Q: What does rev-vdW-DF2 give for Rh(CH2CHCHCH)* → Rh* + CH2CHCHCH* on the Rh(111) surface?
A: The Rh-C distance in the transition state (breaking bond) is 2.73 Å, the magnitude of the transition state's imaginary frequency (rigid slab) is 130 cm-1, the net Bader charge on the adsorbate in the transition state is -0.25 e and the zero-point correction to the forward barrier is -0.03 eV.